HSE06 with spin-orbit coupling run on Cd2SnSiAs4 (I-4) finished: HSE06 overall share of valence-band-edge spins along a single axis = 50 %, CBM spin splitting (HSE06) = 0.000 meV, HSE06 k-linear spin-splitting coefficient at the CBM = 0.02 eV Å, Rashba-like share of the spin pattern at the bottom of the conduction band (HSE06 hybrid functional) = 0.00 %, valence-band-edge valley splitting calculated with HSE06 = 0.000 meV, Eg^dir − Eg (HSE06+SOC) = 0.00 eV